DFT results

Compound & Symmetry & measured & Method & Remark & Result \\
\hline
Pb3Zn3(TeO6)(PO4)2 & P321 & Pb3Zn3(TeO6)(PO4)2 (kuksite, Cmmm): refractive index 1.981 (at 589 nm, greatest principal value) & HSE06 & - & high-frequency dielectric constant 3.53; RI 1.88; Δn 0.020; reflectance in the transparent region below the gap 0.093; electronic contribution to the polarizability 34.7 Å³ per formula unit \\
tetragonal NbO(PO$_{4}$) & - & - & HSE06 & - & high-frequency dielectric constant 3.60; RI 1.90; Δn 0.006; reflectance in the transparent region below the gap 0.096; electronic contribution to the polarizability 9.37 Å³ per formula unit \\
GeAs$_{2}$Se$_{4}$ & R$\bar{3}$m & - & r2SCAN and r2SCAN+rVV10 & has imaginary modes & high-frequency dielectric constant 32.6; RI 5.71; Δn 1.799; reflectance in the transparent region below the gap 0.493; electronic contribution to the polarizability 34.6 Å³ per formula unit; maximum polar-mode LO frequency ω$_{LO}$ 236 cm⁻¹ \\
C$_{4}$H$_{6}$O$_{6}$Zn & P2$_{1}$/c & - & HSE06 & - & high-frequency dielectric constant 2.73; RI 1.65; Δn 0.170; reflectance in the transparent region below the gap 0.061; electronic contribution to the polarizability 12.9 Å³ per formula unit \\
Sc4SeS5 & C2/m & - & r2SCAN & - & high-frequency dielectric constant 7.32; ε$_{0}$ − ε$_{∞}$ 11.7; RI 2.71; Δn 0.285; reflectance in the transparent region below the gap 0.212; electronic contribution to the polarizability 35.9 Å³ per formula unit \\
Ba$_{2}$IrF$_{8}$ & C2/m & - & r2SCAN and HSE06 & has imaginary modes & high-frequency dielectric constant 2.27; RI 1.51; Δn 0.060; reflectance in the transparent region below the gap 0.041; electronic contribution to the polarizability 14.2 Å³ per formula unit; maximum polar-mode LO frequency ω$_{LO}$ 649 cm⁻¹ \\
orthorhombic ZnSiO$_{3}$ pyroxene & - & ZnSiO3 (amorphous): refractive index 1.65 (at 589 nm) & r2SCAN & - & high-frequency dielectric constant 3.06; ε$_{0}$ − ε$_{∞}$ 5.22; RI 1.75; Δn 0.036; reflectance in the transparent region below the gap 0.074; electronic contribution to the polarizability 5.38 Å³ per formula unit \\
CaAl$_{2}$Si$_{2}$O$_{8}$ & P2$_{1}$ & refractive index 1.581 (svyatoslavite, at 589 nm, greatest principal value); CaAl2Si2O8 (anorthite, P-1): size of the birefringence 0.013 (single crystal, at 589 nm) & HSE06 & - & high-frequency dielectric constant 2.42; RI 1.56; Δn 0.032; reflectance in the transparent region below the gap 0.047; electronic contribution to the polarizability 13.2 Å³ per formula unit \\